formula  symmetry  observed  theory  remark  formation energy [eV/atom]
PtIrMoW  Pmmm, orthorhombic  -  rev-vdW-DF2  doubtful: it includes the strain energy of another functional's geometry  -0.29
Nb3SeS8  C2/m  -  r2SCAN  doubtful: it includes the strain energy of another functional's geometry  -0.77
AgCoTi4  P4/mmm, tetragonal  -  r²SCAN+rVV10  -  -0.17
RbKSe  F-43m, cubic  -  HSE06  -  -1.17
Co8Ru  I4/mmm, tetragonal  -  HSE06  doubtful: the cell isn't fully relaxed  -0.15
IrHfLiSi  F-43m, cubic  -  PET-OMat-S (machine-learned potential)  -  -0.82
HfCdAg2S2Te2  Fmm2, orthorhombic  -  HSE06  -  -0.64
Cr2HfN  P4/nmm, tetragonal  -  r2SCAN  -  -0.72
Al2CuMo  P4/mmm, tetragonal  -  PBEsol  -  -0.23
AuCuCs2I6  I4/mmm, tetragonal  -  PBEsol  -  -0.90
InAgTe2  P3m1, trigonal  InAgTe2 (I-42d): formation enthalpy = -123 kJ/mol  MACE-MPA-0 (machine-learned potential)  -  -0.27
Be2Hg4TeSe5  Cm  -  PBEsol  -  -0.34
BiCdAg  C2/m, monoclinic  -  MACE-MPA-0 (machine-learned potential)  doubtful: it relaxed to a cell whose proportions differ from the given one's by over 8%  0.05
ordered CaSe0.25Te0.75  Cmmm, orthorhombic  -  SevenNet-l3i5 (machine-learned potential)  -  -1.73
Ga2RhV5  P-4m2, tetragonal  -  SOGGA  doubtful: it includes the strain energy of another functional's geometry  -0.39
TaTi3Se6Te2  P2/m, monoclinic  -  HSE06  doubtful: it includes the strain energy of another functional's geometry  -1.07
InAgAuY  F-43m, cubic  -  PET-OMat-S (machine-learned potential)  -  -0.56
KNaCa2F2Br4  Amm2  -  SevenNet-0 (machine-learned potential)  -  -2.48
LiBa2RuO6  Fm-3m  -  HSE06  doubtful: it includes the strain energy of another functional's geometry  -1.77
BaBi2S4  Cmcm  -  HSE06  -  -0.94
ordered Ga1.5Al1.5PBi2  P3m1, trigonal  -  PBEsol  -  0.01
HfAg2In  Fm-3m  -  r2SCAN  -  -0.05
CdRbAsF6  P312, trigonal  -  PBEsol  -  -2.25
NiSrH6  R-3m, rhombohedral  -  MACE-MPA-0 (machine-learned potential)  -  -0.30
ordered Mg0.5Hg0.25Zn0.25Se0.25Te0.75  Cm, monoclinic  -  SOGGA  -  -0.51
Ta2NbC3  P4/nmm  -  PET-OMat-S (machine-learned potential)  -  -0.60
ordered ZnSe0.2S0.6Te0.2  Cm, monoclinic  -  r2SCAN  -  -0.85
ordered CuInTe1.5S0.5  C2, monoclinic  -  optB88-vdW  doubtful: it includes the strain energy of another functional's geometry  -0.26
KLi2VSe4  I-42m  -  WC  -  -0.93
ordered Rb0.5K0.5ZnBi  P-3m1, trigonal  -  PET-OMat-S (machine-learned potential)  -  -0.25
SnCuSc  P63mc, hexagonal  -  optPBE-vdW  -  -0.54
ordered Ga0.4Al0.6P0.2Sb0.8  R3m, rhombohedral  -  r2SCAN  -  -0.30